First-principles data

| Compound | Space group | Functional | Lowest optical phonon at the zone centre (negative if imaginary) [cm⁻¹] |
|---|---|---|---|
| rhombohedral Sn2GeSi2 | R-3m, #166 | GFN1-xTB (tight binding) | 16.12 |